Simulation summary

RbTlIn2ICl3 (Pm) by GGA-PBEsol (remark: doubtful: the cell and its end members may not have kept one structure) → E_mix (ref. RbTlIn2I4 and RbTlIn2Cl4, both P2/m) 18.62 meV atom⁻¹
RbTlIn2I3Cl (Pm) by HSE (remark: doubtful: the cell and its end members may not have kept one structure) → E_mix (ref. RbTlIn2I4 and RbTlIn2Cl4, both P2/m) 15.11 meV atom⁻¹